First-principles data

According to r²SCAN, triclinic Cu₂C₃S₃(1 1 1) (P-1) has a specific surface energy of 0.16 J/m2.
At the r²SCAN level, the (10-1) surface of Nd2MgZrO6 (P21/c) shows a specific surface energy of 1.50 J/m2.
At the r²SCAN level, tetragonal DyMn₂Si₂(0 0 1) (I4/mmm) shows a specific surface energy of 1.94 J/m2.
At the RPBE level, tetragonal Fe₃Co(1 0 0) (P4/mmm) shows a specific surface energy of 2.17 J/m2.
According to r2SCAN+rVV10, the (1 1 0) face of orthorhombic rubidium metatitanate (Rb₂TiO₃) (Cmcm) has a specific surface energy of 0.57 J/m2.
At the r2SCAN+rVV10 level, tetragonal AgIn₅Se₈(0 0 1) (P-42m) (remark: may be polar) shows a specific surface energy of 0.42 J/m2.
According to GGA-PBEsol, the (1 0 1) face of orthorhombic thorium digermanide (ThGe₂) (Cmmm) has a specific surface energy of 1.21 J/m2.
According to r2SCAN+rVV10, cubic Ti₄Hg₂N(1 1 0) (Fd-3m) has a specific surface energy of 1.77 J/m2.
At the r²SCAN level, rhombohedral RbCeTe₂(10-14) (R-3m) shows a specific surface energy of 0.28 J/m2.
According to r²SCAN, orthorhombic ScMg₃Au₂(0 0 1) (Pmc2₁) has a specific surface energy of 1.06 J/m2.
At the r²SCAN level, the (100) surface of Y4SiSe3 (I4/mmm) shows a specific surface energy of 0.66 J/m2.
According to r²SCAN, tetragonal ordered Mg₀.₅Cd₀.₅Br₂(1 1 2) (I-4) has a specific surface energy of 0.15 J/m2.
At the r²SCAN level, orthorhombic HfWRe(1 2 1) (Imma) shows a specific surface energy of 3.19 J/m2.
At the r2SCAN+rVV10 level, L21 Co₂TaGa(2 1 1) shows a specific surface energy of 3.22 J/m2.
According to r²SCAN, orthorhombic K₂AgVS₄(0 0 1) (Fddd) has a specific surface energy of 0.15 J/m2.
According to r2SCAN+rVV10, the (116) surface of Ge2SiSe6 (I-42d) has a specific surface energy of 0.61 J/m2.